- In₄Se₃S (Imm2), As substituting for Se (As_Se) (site 1 of 3), sublattice concentration 1/12: MACE-MPA-0+D3(BJ) (machine-learned potential) energy of substitution 1.4 eV
- W₂Pt₄Ni₃, thin film exposing the (100) face, film thickness ~8 Å, plane indexed on the ordered lattice, Pd replacing the outermost Ni atoms: DFT (r2SCAN) density of states N(E) averaged over approximately E_F ± 0.2 eV 0.748 states/eV per atom
- NaLiBa2H6 (P4/mmm), Ca substituting for Na, 1 in 4: hybrid DFT (HSE06) calculated largest energy gap near the Fermi level 3.001 eV, calculated highest occupied to lowest unoccupied eigenvalue gap 0.000 eV
- SrCuGa₆ (P4/mmm), neutral interstitial Ga (Gaᵢ), supercell of 32 atoms: DFT (r2SCAN) maximum host-atom displacement 0.114 Å
- Ga₂BN₃ (Imm2), (100) facet, film thickness 5.9 Å: DFT (r2SCAN) mean NN distance 1.636 Å, film thickness (nucleus to nucleus) 4.433 Å, minimum interatomic distance 1.457 Å
- Ca₂LaRuO₆ (R3̄), Co substituting for Ru (Co_Ru), sublattice concentration 1/4: DFT (r2SCAN) a 5.899 Å, lattice constant c 13.76 Å, mean distance between the dopant and its 6 nearest neighbours 1.892 Å, ΔV_atom/V_atom -1.751 %
- Rh₄Co (I4/m), (110) facet, film thickness 4.2 Å: vdW-DF-C09 density of states N(E) averaged over approximately E_F ± 0.2 eV 2.246 states/eV per atom, spin polarisation in the vicinity of the Fermi level -10.07 %, largest atomic spin magnetic moment 1.869 μB
- SrAu₂SiSe₄ (I222), (010) facet, film thickness 11.6 Å: HISS (remark: doubtful: it includes the strain energy of another functional's geometry) surface energy 0.4 J m⁻²